Calculated properties

At the DFT-PBEsol level, ZrNbSb [Pnma] shows a bulk modulus K of 147 GPa. According to PET-OMAD-S+D3(BJ) (machine-learned potential), CdSnAsSb [I212121] has a bulk modulus K of 52 GPa. According to DFT-PBEsol, Mg5Rh6Te [Cmmm] has a bulk modulus K of 140 GPa. According to MACE-MPA-0 (machine-learned potential), Si5Ge2CSn2 [Cm] has a bulk modulus K of 68 GPa. According to MACE-MPA-0 (machine-learned potential), Zr2Nb2C3 [R-3m] has a bulk modulus K of 197 GPa. According to DFT-PBEsol, La2Pt2Si3Ge [Amm2] has a bulk modulus K of 123 GPa. According to SevenNet-l3i5 (machine-learned potential), In2CrAlO6 [R3] has a bulk modulus K of 170 GPa. According to DFT-r2SCAN, Ba2InGa3O8 [R-3m] has a bulk modulus K of 134 GPa. According to PET-MAD-S 1.6 (machine-learned potential), AgInSeTe [Cc] has a bulk modulus K of 43 GPa. At the MACE-MPA-0 (machine-learned potential) level, KCo2Se2 [I4/mmm] shows a bulk modulus K of 37 GPa. According to DFT-PBEsol, Y5CuTe4 [I4/m] has a bulk modulus K of 65 GPa. According to DFT-r2SCAN, Sc4Mn4PbSi3 [I4mm] has a bulk modulus K of 82 GPa. According to PET-MAD-S 1.6 (machine-learned potential), Ga2Se2Te [I41md] has a bulk modulus K of 26 GPa. According to DFT-PBEsol, Cu2BiO3 [P21/c] has a bulk modulus K of 107 GPa. At the DFT-PBEsol level, BaCuSn [P4/nmm] shows a bulk modulus K of 35 GPa. At the DFT-HSE06 level, YRu2GeC [Cmcm] shows a bulk modulus K of 184 GPa.